Relaxed structures from a DFT study of the etch step (*C)3CH + Br(g) → (*C)3C• + HBr(g) (Br• taking H) on diamond(111), with one H on each top C atom

They can include metastable forms and reference structures, such as a clean host or a free molecule. Learned potentials proposed many of the starting structures, and made any amorphous part.

A slab (BrC96H32, net moment 0.9 μB), relaxed in r2SCAN+rVV10 with the first 48 atoms held:
129
Lattice="10.0616 0 0 -5.0308 8.7136 0 0 0 22.5" pbc="T T F"
H 1.258 0.726 6
H 3.773 0.726 6
H 6.288 0.726 6
H 8.804 0.726 6
H 0 2.905 6
H 2.515 2.905 6
H 5.031 2.905 6
H 7.546 2.905 6
H -1.258 5.083 6
H 1.258 5.083 6
H 3.773 5.083 6
H 6.288 5.083 6
H -2.515 7.261 6
H 0 7.261 6
H 2.515 7.261 6
H 5.031 7.261 6
C 1.258 0.726 7.101
C 3.773 0.726 7.101
C 6.288 0.726 7.101
C 8.804 0.726 7.101
C 0 2.905 7.101
C 2.515 2.905 7.101
C 5.031 2.905 7.101
C 7.546 2.905 7.101
C -1.258 5.083 7.101
C 1.258 5.083 7.101
C 3.773 5.083 7.101
C 6.288 5.083 7.101
C -2.515 7.261 7.101
C 0 7.261 7.101
C 2.515 7.261 7.101
C 5.031 7.261 7.101
C 0 0 7.615
C 2.515 0 7.615
C 5.031 0 7.615
C 7.546 0 7.615
C -1.258 2.178 7.615
C 1.258 2.178 7.615
C 3.773 2.178 7.615
C 6.288 2.178 7.615
C -2.515 4.357 7.615
C 0 4.357 7.615
C 2.515 4.357 7.615
C 5.031 4.357 7.615
C -3.773 6.535 7.615
C -1.258 6.535 7.615
C 1.258 6.535 7.615
C 3.773 6.535 7.615
C -1.256 2.177 9.154
C 1.259 2.177 9.153
C 3.775 2.178 9.154
C 6.29 2.177 9.154
C -2.514 4.356 9.154
C 0.002 4.356 9.153
C 2.517 4.356 9.153
C 5.032 4.356 9.154
C -3.772 6.534 9.154
C -1.256 6.534 9.153
C 1.259 6.534 9.153
C 3.775 6.534 9.153
C -5.029 8.713 9.153
C -2.514 8.713 9.154
C 0.002 8.713 9.153
C 2.517 8.712 9.153
C -0.003 1.454 9.671
C 2.512 1.454 9.671
C 5.028 1.454 9.671
C 7.543 1.454 9.671
C -1.26 3.633 9.671
C 1.255 3.632 9.67
C 3.77 3.633 9.671
C 6.285 3.633 9.671
C -2.518 5.811 9.671
C -0.003 5.811 9.669
C 2.512 5.811 9.668
C 5.028 5.811 9.671
C -3.776 7.989 9.671
C -1.261 7.989 9.671
C 1.255 7.989 9.669
C 3.771 7.989 9.669
C -0.001 1.453 11.216
C 2.515 1.453 11.216
C 5.031 1.452 11.216
C 7.545 1.452 11.215
C -1.258 3.632 11.215
C 1.257 3.633 11.213
C 3.772 3.632 11.216
C 6.287 3.631 11.215
C -2.516 5.809 11.216
C 0.001 5.81 11.212
C 2.514 5.81 11.211
C 5.028 5.809 11.216
C -3.774 7.987 11.216
C -1.257 7.987 11.215
C 1.258 7.986 11.212
C 3.771 7.987 11.212
C 1.253 0.729 11.706
C 3.769 0.728 11.706
C 6.285 0.726 11.707
C 8.799 0.727 11.706
C -0.003 2.908 11.706
C 2.511 2.908 11.706
C 5.026 2.907 11.706
C 7.542 2.907 11.706
C -1.26 5.086 11.707
C 1.254 5.086 11.702
C 3.766 5.087 11.708
C 6.284 5.086 11.706
C -2.519 7.264 11.706
C -0.002 7.263 11.707
C 2.511 7.264 11.702
C 5.025 7.264 11.706
H 1.254 0.729 12.807
H 3.772 0.726 12.807
H 6.287 0.716 12.808
H 8.796 0.721 12.807
H 0 2.914 12.807
H 2.509 2.914 12.807
H 5.026 2.908 12.807
H 7.544 2.907 12.807
H -1.251 5.09 12.808
H 1.259 5.097 12.804
H 3.754 5.094 12.809
H 6.283 5.085 12.807
H -2.516 7.263 12.807
H 0.012 7.255 12.808
H 2.504 7.253 12.804
H 5.018 7.263 12.807
Br 1.705 6.313 15.032

A slab (C96H31, net moment 1 μB), relaxed in r2SCAN+rVV10 with the first 48 atoms held:
127
Lattice="10.0616 0 0 -5.0308 8.7136 0 0 0 22.5" pbc="T T F"
H 1.258 0.726 6
H 3.773 0.726 6
H 6.288 0.726 6
H 8.804 0.726 6
H 0 2.905 6
H 2.515 2.905 6
H 5.031 2.905 6
H 7.546 2.905 6
H -1.258 5.083 6
H 1.258 5.083 6
H 3.773 5.083 6
H 6.288 5.083 6
H -2.515 7.261 6
H 0 7.261 6
H 2.515 7.261 6
H 5.031 7.261 6
C 1.258 0.726 7.101
C 3.773 0.726 7.101
C 6.288 0.726 7.101
C 8.804 0.726 7.101
C 0 2.905 7.101
C 2.515 2.905 7.101
C 5.031 2.905 7.101
C 7.546 2.905 7.101
C -1.258 5.083 7.101
C 1.258 5.083 7.101
C 3.773 5.083 7.101
C 6.288 5.083 7.101
C -2.515 7.261 7.101
C 0 7.261 7.101
C 2.515 7.261 7.101
C 5.031 7.261 7.101
C 0 0 7.615
C 2.515 0 7.615
C 5.031 0 7.615
C 7.546 0 7.615
C -1.258 2.178 7.615
C 1.258 2.178 7.615
C 3.773 2.178 7.615
C 6.288 2.178 7.615
C -2.515 4.357 7.615
C 0 4.357 7.615
C 2.515 4.357 7.615
C 5.031 4.357 7.615
C -3.773 6.535 7.615
C -1.258 6.535 7.615
C 1.258 6.535 7.615
C 3.773 6.535 7.615
C 0 0 9.156
C 2.515 0 9.156
C 5.031 0 9.155
C 7.546 0 9.155
C -1.258 2.178 9.156
C 1.258 2.177 9.155
C 3.773 2.178 9.156
C 6.288 2.178 9.155
C -2.515 4.357 9.155
C 0 4.357 9.156
C 2.516 4.357 9.156
C 5.031 4.357 9.156
C -3.773 6.535 9.156
C -1.259 6.536 9.155
C 1.258 6.536 9.156
C 3.775 6.536 9.155
C 0 1.452 9.668
C 2.516 1.452 9.668
C 5.031 1.452 9.668
C 7.546 1.452 9.668
C -1.258 3.631 9.669
C 1.258 3.628 9.662
C 3.773 3.631 9.669
C 6.289 3.631 9.668
C -2.515 5.809 9.668
C -0.003 5.811 9.662
C 2.518 5.811 9.662
C 5.031 5.809 9.668
C -3.773 7.987 9.668
C -1.258 7.988 9.668
C 1.258 7.988 9.669
C 3.773 7.988 9.668
C 0 1.453 11.216
C 2.515 1.453 11.216
C 5.031 1.452 11.215
C 7.546 1.452 11.215
C -1.258 3.631 11.217
C 1.258 3.634 11.228
C 3.773 3.631 11.217
C 6.288 3.631 11.215
C -2.514 5.809 11.216
C 0.003 5.807 11.228
C 2.512 5.807 11.228
C 5.03 5.809 11.216
C -3.773 7.987 11.216
C -1.257 7.987 11.216
C 1.258 7.988 11.217
C 3.772 7.987 11.216
C 1.258 5.083 11.605
C 1.258 0.726 11.703
C 3.773 0.726 11.702
C 6.289 0.727 11.702
C 8.804 0.726 11.702
C -0.003 2.905 11.708
C 2.518 2.905 11.708
C 5.031 2.904 11.702
C 7.546 2.904 11.702
C -1.259 5.08 11.708
C 3.774 5.08 11.708
C 6.289 5.083 11.702
C -2.515 7.261 11.703
C 0.002 7.263 11.708
C 2.514 7.263 11.708
C 5.031 7.261 11.703
H 1.258 0.727 12.807
H 3.773 0.726 12.806
H 6.289 0.727 12.806
H 8.803 0.726 12.806
H -0.007 2.903 12.811
H 2.522 2.903 12.811
H 5.032 2.904 12.806
H 7.545 2.904 12.806
H -1.263 5.078 12.811
H 3.778 5.078 12.811
H 6.288 5.083 12.806
H -2.515 7.261 12.807
H 0.002 7.268 12.811
H 2.514 7.268 12.811
H 5.03 7.261 12.807
